DFT results

Within r2SCAN+rVV10, ClF3 on an otherwise clean Ti(0001) surface (coverage 0.84 per nm², reacted: split into Cl (on Ti) and 3 × F (on Ti), 3 Cl-F bonds opened) (remark: the slab's magnetism is unchecked; the slab's magnetism is probably much exaggerated) is found to have a Δφ upon adsorption of -0.01 eV and an adsorbate spin magnetic moment from Hirshfeld partitioning (absolute value) of 0.23 Bohr magnetons.